Simulation summary

| Formula | Space group | Case | Functional | Remark | Result |
|---|---|---|---|---|---|
| TaW2Co2 | No. 139 | - | MACE-MPA-0 (machine-learned potential) | without LO-TO splitting | maximum zone-center phonon frequency (no LO-TO splitting) 173 cm^-1 |
| YScN2 | No. 123 | [001]–[110] shear strain: +5.4% | WC | without LO-TO splitting | maximum zone-center phonon frequency (no LO-TO splitting) 525 cm^-1 |
| Pb2BiTaO6 | No. 225 | - | DFT (PBE) | - | calculated density 9.415 g/cm3; average nearest-neighbor distance ⟨d_NN⟩ 2.234 Å; length of lattice vector a 8.596 Å; average nearest-neighbor distance at the 6-coordinate Bi site 2.305 Å |
| Al6Ga2P7N | No. 8 | [001]–[010] shear strain: +1.5% | DFT (PBE) | - | average nearest-neighbor distance ⟨d_NN⟩ 2.236 Å; minimum first-shell coordination distance d_min of Al 1.953 Å |